Computed values

* MgCl2·12H2O [P21/c, No. 14]: r2SCAN+rVV10 shifted to the HSE06 gap refractive index at long wavelengths 1.42, electronic permittivity 2.03, refractive index at 589 nm 1.43, birefringence at long wavelengths 0.006, birefringence at 589 nm 0.006, Abbe number 67
* KNO [C2/m, No. 12]: r2SCAN shifted to the HSE06 gap refractive index at long wavelengths 1.65, electronic permittivity 2.72, refractive index at 589 nm 1.69, birefringence at long wavelengths 0.447, birefringence at 589 nm 0.516, onset of direct absorption at 1 per μm 4.09 eV
* Cs4AsH [C2/c, No. 15]: r2SCAN+rVV10 shifted to the HSE06 gap refractive index at long wavelengths 2.51, electronic permittivity 6.28, refractive index at 589 nm 2.77, birefringence at long wavelengths 0.107, birefringence at 589 nm 0.093, onset of direct absorption at 1 per μm 1.46 eV
* β-ammonium carbamate (NH4CH2O2N): r2SCAN+rVV10 shifted to the HSE06 gap refractive index at long wavelengths 1.56, electronic permittivity 2.44, refractive index at 589 nm 1.58, birefringence at long wavelengths 0.154, birefringence at 589 nm 0.161, Abbe number 65
* NdTmS3 [P21/m, No. 11]: r2SCAN shifted to the HSE06 gap refractive index at long wavelengths 2.58, electronic permittivity 6.65, refractive index at 589 nm 2.78, birefringence at long wavelengths 0.018, birefringence at 589 nm 0.032, onset of direct absorption at 1 per μm 2.27 eV
* C8H7ClFNO [Cc, No. 9]: r2SCAN+rVV10 shifted to the HSE06 gap refractive index at long wavelengths 1.74, electronic permittivity 3.02, refractive index at 589 nm 1.78, birefringence at long wavelengths 0.262, birefringence at 589 nm 0.290, Abbe number 23
* Na2Cu2Zr3S8 [C2/m, No. 12]: r2SCAN shifted to the HSE06 gap refractive index at long wavelengths 2.72, electronic permittivity 7.37, refractive index at 589 nm 3.09, birefringence at long wavelengths 0.381, birefringence at 589 nm 0.557, onset of direct absorption at 1 per μm 1.69 eV
* BaIn2P2 [P2/m, No. 10]: r2SCAN+rVV10 shifted to the HSE06 gap refractive index at long wavelengths 3.24, electronic permittivity 10.5, refractive index at 589 nm 3.97, birefringence at long wavelengths 0.113, birefringence at 589 nm 0.254, onset of direct absorption at 1 per μm 1.59 eV
* MgAl2O4 [R3m, No. 160]: r2SCAN shifted to the HSE06 gap refractive index at long wavelengths 1.68, electronic permittivity 2.81, refractive index at 589 nm 1.69, birefringence at long wavelengths 0.000, birefringence at 589 nm 0.000, Abbe number 76 [measured: MgAl2O4 (Fd-3m): electronic permittivity = 3 (square of refractive index); MgAl2O4 (spinel, Fd-3m): refractive index = 1.718 (at 589 nm)]
* Ba2SrGa2As4 [C2/m, No. 12]: r2SCAN+rVV10 shifted to the HSE06 gap refractive index at long wavelengths 3.42, electronic permittivity 11.7, refractive index at 589 nm 3.69, birefringence at long wavelengths 0.464, birefringence at 589 nm 0.312, onset of direct absorption at 1 per μm 0.51 eV
* Ti3Ni4Bi4 [I-42m, No. 121]: r2SCAN shifted to the HSE06 gap refractive index at long wavelengths 4.70, electronic permittivity 22.1, refractive index at 589 nm 4.22, birefringence at long wavelengths 0.066, birefringence at 589 nm 0.253, onset of direct absorption at 1 per μm 1.20 eV
* Gd2Mo3O12 [P-421m, No. 113]: r2SCAN shifted to the HSE06 gap refractive index at long wavelengths 1.91, electronic permittivity 3.66, refractive index at 589 nm 1.96, birefringence at long wavelengths 0.029, birefringence at 589 nm 0.032, Abbe number 29 [measured: Gd2Mo3O12 (phase not stated): refractive index = 1.9102 (at 532.1 nm, greatest principal value)]